KAgPtF6 (space group P312); r2SCAN; calculated E_g (direct) 2.666 eV